Calculated properties

Task: estimate the r2SCAN+rVV10 result for the (010) surface of PtNiSi2 (Pmc21) (11.6 Å film).
Answer: vacuum work function 4.77 eV

Q: What does DFT (PBE) give for CrB-type calcium monosilicide(001) surface (slab thickness = 7.7 Å)?
A: The vacuum work function is 3.08 eV.